First-principles data

When TaS2 → TaS + S (gas phase) is calculated with PBE0-D3(BJ)//ωB97X-D3(BJ) (remark: not checked against measurements; a ground state's spin is unsure), the bond dissociation energy at 0 K is 5.44 eV. When the gas-phase dissociation Cu(OH) → Cu + OH is calculated with PBE0-D3(BJ)//ωB97X-D3(BJ) (remark: not checked against measurements), the bond dissociation energy at 0 K is 2.92 eV. We ran r2SCAN-D4//ωB97X-D3(BJ) on PH2Cl → PH2 + Cl (gas phase) (remark: not checked against measurements) and found that its bond dissociation energy at 0 K is 3.25 eV. When MoF2Cl → MoFCl + F (gas phase) is calculated with CCSD(T)//ωB97X-D3(BJ) (remark: not checked against measurements), the bond dissociation energy at 0 K is 5.32 eV. When the gas-phase dissociation ZrO2 → ZrO + O is calculated with ωB97M-V//ωB97X-D3(BJ) (remark: not checked against measurements; a ground state's spin is unsure; spin-contaminated), the bond dissociation energy at 0 K is 6.39 eV. When MnH(CO)5 → MnH(CO)4 + CO (gas phase) is calculated with PBE0-D3(BJ)//ωB97X-D3(BJ) (remark: not checked against measurements), the bond dissociation energy at 0 K is 1.94 eV. We ran CCSD(T)//ωB97X-D3(BJ) on the gas-phase dissociation AlF3(NCMe) → AlF2(NCMe) + F (NCMe: acetonitrile) (remark: not checked against measurements) and found that its bond dissociation energy at 0 K is 7.22 eV. When the gas-phase dissociation Si(NHtBu)2 → Si(NHtBu) + NHtBu is calculated with ωB97M-V//ωB97X-D3(BJ) (remark: not checked against measurements), the bond dissociation energy at 0 K is 4.04 eV. We ran r2SCAN-D4//ωB97X-D3(BJ) on the gas-phase dissociation Al(vinyl)Cl2 → Al(vinyl)Cl + Cl (remark: not checked against measurements) and found that its bond dissociation energy at 0 K is 5.04 eV. We ran CCSD(T)//ωB97X-D3(BJ) on the gas-phase dissociation Si(iBu)F2 → SiF2 + iBu (remark: not checked against measurements) and found that its bond dissociation energy at 0 K is 1.63 eV. When BHF2 → BF2 + H (gas phase) is calculated with ωB97M-V//ωB97X-D3(BJ) (remark: not checked against measurements), the bond dissociation energy at 0 K is 4.67 eV. We ran r2SCAN-D4//ωB97X-D3(BJ) on AlF2Cl → AlFCl + F (gas phase) (remark: not checked against measurements) and found that its bond dissociation energy at 0 K is 6.48 eV. When the gas-phase dissociation CrO2Me2 → CrO2Me + CH3 is calculated with ωB97M-V//ωB97X-D3(BJ) (remark: not checked against measurements; unsure, as CCSD(T) disagrees; the double hybrid and the other functionals disagree), the bond dissociation energy at 0 K is 2.23 eV. We ran ωB97M-V//ωB97X-D3(BJ) on the gas-phase dissociation Zn(NEt2)2 → Zn(NEt2) + NEt2 (remark: not checked against measurements) and found that its bond dissociation energy at 0 K is 3.15 eV. When SiFClBr2 → SiClBr2 + F (gas phase) is calculated with B2GP-PLYP-D3(BJ)//ωB97X-D3(BJ) (remark: not checked against measurements), the bond dissociation energy at 0 K is 6.38 eV. We ran B2GP-PLYP-D3(BJ)//ωB97X-D3(BJ) on the gas-phase dissociation AlCl3(NHMe2) → AlCl3 + HNMe2 (remark: not checked against measurements) and found that its bond dissociation energy at 0 K is 1.90 eV.